Computed values

| Formula | Space group | Case | Theory | E_vac − E_CBM [eV] |
|---|---|---|---|---|
| Cu₂SnBr₆ | - | freestanding sheet | r²SCAN+D3(BJ) | 5.39 |
| BeZn₃Te₄(100) surface | I4̄2m | thickness t = 6.0 Å | HISS | 4.50 |
| In₂Al₂NP₃(112̄0) surface | P3m1 | thickness t = 5.8 Å | r2SCAN | 4.22 |
| BaAg₂GeS₄(001) surface | I222 | thickness t = 8.0 Å | HLE17 | 4.28 |